Simulation summary

CeLaSi in I4/mmm; DFT-r2SCAN; ε2^inter(3 eV) 12; ε2^inter(5 eV) 7.8
ZnTh2 in I4/mcm; DFT-r2SCAN; ε2^inter(0.5 eV) 110; ε2^inter(0.75 eV) 91; ε2^inter(1 eV) 78; ε2^inter(1.25 eV) 63; ε2^inter(1.5 eV) 51; ε2^inter(2 eV) 29
Al2Ag4Mg in I4/mmm; DFT-r2SCAN; ε2^inter(3 eV) 10; ε2^inter(5 eV) 3.0
Au4MgSr2Ge3 in P-4m2; DFT-r2SCAN; ε2^inter(3 eV) 11; ε2^inter(5 eV) 6.1
Ru2BaC2 in Fddd; DFT-r2SCAN; ε2^inter(0.5 eV) 38; ε2^inter(0.75 eV) 16; ε2^inter(1 eV) 16; ε2^inter(1.25 eV) 16; ε2^inter(1.5 eV) 16; ε2^inter(2 eV) 16
ordered CaIn1.5Ga0.5 in Pmm2; DFT-r2SCAN; ε2^inter(3 eV) 12; ε2^inter(5 eV) 4.5
RhCoTiSc in P4mm; DFT-r2SCAN; ε2^inter(3 eV) 19; ε2^inter(5 eV) 11
In2Cu4Ti3 in P-3m1; DFT-r2SCAN; ε2^inter(0.5 eV) 37; ε2^inter(0.75 eV) 33; ε2^inter(1 eV) 25; ε2^inter(1.25 eV) 22; ε2^inter(1.5 eV) 24; ε2^inter(2 eV) 19